Simulation summary

Task: estimate the r²SCAN+rVV10 result for YSb3Se6 in P21/m, No. 11.
Answer: volumetric mass density 5.56 g/cc, decomposition energy (negative if stable) 12 meV atom⁻¹ and cohesive energy of the solid 3.65 eV per atom

Task: estimate the r²SCAN result for Mg3PdCu in Cmcm.
Answer: total magnetic moment per atom 0.0 μ_B/atom

Task: estimate the r²SCAN+rVV10 result for Tl5Ag4Te4 (thallium silver telluride) in I4/m, No. 87.
Answer: total magnetic moment per atom 0.0 μ_B/atom

Q: What does RPBE give for the (10-10) facet of Pd5AgSn3 intermetallic in P63/mcm, No. 193?
A: The E_surf is 0.7 J m-2.

Q: What does the study of adsorption in HSE06 (starting from r²SCAN+rVV10's structures) give for the (10-10) facet of Rb2PtC2 (rubidium platinum carbide) in P-3m1, No. 164?
A: The HSE06 adsorption energy of CO is -0.58 eV.

Task: estimate the the study of doping limits (r²SCAN+rVV10, against HSE06's band edges) result for In3AsP2 in Cc, No. 9.
Answer: n-type Fermi-level limit below EC -0.93 eV and p-type doping limit above the VBM -0.56 eV

Task: estimate the HSE06 result for CuZn2InS4 (copper zinc indium sulfide) in I-4, No. 82.
Answer: calculated minimum direct energy gap 2.03 eV, calculated SOC-corrected band gap 2.02 eV, volumetric mass density 4.38 g/cc and decomposition energy (negative if stable) 2 meV atom⁻¹

Task: estimate the r²SCAN+rVV10 result for Li5Mg intermetallic in Amm2, No. 38.
Answer: elongation of the Wulff polyhedron 1.02, degree of flatness of the equilibrium particle shape 1.008, proportion of the equilibrium particle surface occupied by the dominant facet type 37 %, weighted surface energy γ̄ (Wulff shape) 0.61 J m-2, energy of formation for a particle 5 nanometres in size 0.088 eV per atom and particle sphericity from the Wulff construction 0.95

Q: What does r²SCAN+rVV10 give for GaSiO3 in C2/c, No. 15?
A: The CB to CB+1 separation ΔE at the CBM k-point is 0.98 eV, the smallest separation ΔE_min to the next band for near-edge hole states is 0.09 eV, the mh* along the lightest direction is 2.29 m_e, the mh* along the heaviest direction is 10.31 m_e, the abs(Ev↑ − Ev↓) is 0.00 eV and the VB1–VB2 splitting at the VBM is 1.26 eV.

Task: estimate the PBEsol result for Ca3Al2As4 (calcium aluminum arsenide) in C2/c, No. 15.
Answer: volumetric mass density 3.70 g/cc and decomposition energy (negative if stable) 8 meV atom⁻¹
Experiment gives it a density of 3.71 g/cm³ (X-ray density, X-ray diffraction).

Q: What does r²SCAN give for a neutral O vacancy in YNiO3 in Pnma?
A: The vacancy-induced change in total magnetic moment is 2 μ_B.

Task: estimate the r²SCAN result for Y12Co6Te in Im-3.
Answer: volumetric mass density 5.54 g/cc, decomposition energy (negative if stable) 31 meV atom⁻¹, cohesive energy of the solid 4.43 eV per atom and electronic DOS g(EF) 0.57 per eV per atom

Task: estimate the r²SCAN result for Cu8Ga7RhO16 (copper gallium rhodium oxide) in P1, No. 1.
Answer: bulk modulus B0 71 GPa

Q: What does r²SCAN give for the (001) surface of Ba2Si in Pnma (remark: on (001), N next to Ba, H to Ba and Si)?
A: The Ea(NH3* dissociation, r2SCAN) is 0.41 eV, the adsorption energy ΔE_ads of NH3 dissociated into neighboring fragments, calculated with r2SCAN is -1.38 eV and the energy of the NH3 dissociation transition state with the r2SCAN functional is -0.137 eV.

Q: What does r²SCAN give for AgGeAsS in R3m, No. 160?
A: The shear modulus μ is 24 GPa and the Young modulus is 63 GPa.

Task: estimate the r²SCAN result for the (112) facet of LaPdIn4 intermetallic in Cmcm, No. 63.
Answer: workfunction 4.0 eV

Task: estimate the r²SCAN result for the (130) surface of WIr2 in Cmcm.
Answer: E_surf 3.2 J m-2

Task: estimate the RPBE result for the (101) surface of TaNiSi in Pnma (remark: on (101), next to Ni and Ta).
Answer: dissociative adsorption barrier of gas-phase N2 (RPBE) 0.18 eV, RPBE activation energy for N2* dissociation 0.86 eV and RPBE energy of the N2 dissociation transition state relative to the gas-phase molecule and clean surface 0.176 eV

Task: estimate the r²SCAN result for lithiotantite (LiTa3O8).
Answer: total magnetic moment per atom 0.0 μ_B/atom

Q: What does r²SCAN+rVV10 give for Fe3NiAs4 (iron nickel arsenide) in Pm, No. 6?
A: The heat of formation is -0.2 eV per atom.

Task: estimate the r²SCAN result for the (100) facet of ZrTiC (zirconium titanium carbide) in C2/m, No. 12.
Answer: DFT-r2SCAN adsorption energy of atomic fluorine -3.262 eV

Q: What does r²SCAN give for the (010) facet of Mn3FeGe2 (manganese iron germanide) in Ibam, No. 72?
A: The workfunction is 4.1 eV.

Task: estimate the r²SCAN result for the (11-20) surface of Pt3B in P6322.
Answer: workfunction 5.5 eV

Task: estimate the band alignment in G0W0 (on r²SCAN's bands) result for the (0001) surface of BiScTeO6 in P-31c.
Answer: G₀W₀ ionisation potential (IP) 6.56 eV, depth of the G0W0 quasiparticle conduction band edge below the vacuum level 2.47 eV, hole barrier height from Si (G0W0, most stable facet) 0.62 eV, G₀W₀ limiting barrier height for carriers from silicon 0.62 eV and G0W0 electron injection barrier from Si at the most stable facet 2.15 eV